Computed values

| formula | space group | case | functional | remark | total spin population on the Bi atoms [electrons] | total spin population on the N atoms [electrons] | total spin population on the Si atoms [electrons] |
|---|---|---|---|---|---|---|---|
| beta-Si3N4 | P63/m | Bi on Si's site, charge 0, spin 1/2, about Cs symmetry | PBEsol on HSE06 geometries | this charge is never the stable one | 0.21 | 0.73 | 0.06 |